DFT results

Compound; Symmetry; System; Theory; Remark; Result
rhodium aluminide; Pm-3m; Au impurity, Δμ_i ≤ 0 and vacancy E_f ≥ 0 as the only bounds on the rich limits, no limits from other compounds; optB86b-vdW on r2SCAN geometries; the same calculation in r2SCAN missed its lab check; "equilibrium activation energy of diffusion by Al vacancies, from its most stable site (Rh-rich) 2.58 eV; equilibrium activation energy of diffusion by Al vacancies, from its most stable site (Al-rich) 5.85 eV"
AuAl2; Fm-3m; dissolved Zn, rich limits set by the pure elements or spontaneous vacancies, ignoring other compounds; RPBE on r2SCAN geometries; the same calculation in r2SCAN missed its lab check; "equilibrium activation energy of diffusion by Al vacancies, from its most stable site (Au-rich) 1.73 eV; equilibrium activation energy of diffusion by Al vacancies, from its most stable site (Al-rich) 2.50 eV"
niobium trialuminide; I4/mmm; Ni impurity, Δμ_i ≤ 0 and vacancy E_f ≥ 0 as the only bounds on the rich limits, no limits from other compounds; optB86b-vdW on r2SCAN geometries; the same calculation in r2SCAN missed its lab check; "equilibrium activation energy of diffusion by Al vacancies, from its most stable site (Nb-rich) 3.54 eV; equilibrium activation energy of diffusion by Al vacancies, from its most stable site (Al-rich) 4.83 eV"